r2SCAN+U predicts that MoV$_3$Zn$_4$Mg$_{24}$O$_{32}$ in P4/mmm, no. 123 (remark: the magnetic order is undecided) has a net magnetization of 0.0 μB/atom.

DFT-r2SCAN predicts that AlCo$_4$FeMnSi in P4/mmm, no. 123 has a net magnetization of 1.2 μB/atom.

DFT-r2SCAN predicts that Au$_2$TiHf$_2$B$_4$ in Immm, no. 71 has a B$_0$ of 215 GPa.

DFT-r2SCAN predicts that ReW$_2$TaAs in P4/nmm, no. 129 has a V/N of 16 Å^3/atom.